| compound | space group | system | functional | remark | Nb 3d XPS chemical shift vs. Nb on the W site (q = -1) [eV] | initial-state contribution to the Nb 3d core-level shift relative to substitutional Nb on the W site in charge state -1 [eV] | final-state contribution to the Nb 3d core-level shift relative to Nb on the W site in charge state -1 [eV] |
|---|---|---|---|---|---|---|---|
| 2H-WSe2 | P63/mmc | Nb on W's site next to interstitial H, 2H polytype, at the measured lattice, charge 0, atom: Nb with 1 H at 1.98 Å, 6 Se at 2.55 to 2.59 Å and 2 W at 3.27 Å, part of the defect | r2SCAN ΔSCF | such values missed their lab check, which had only other elements | 0.69 | 0.65 | 0.04 |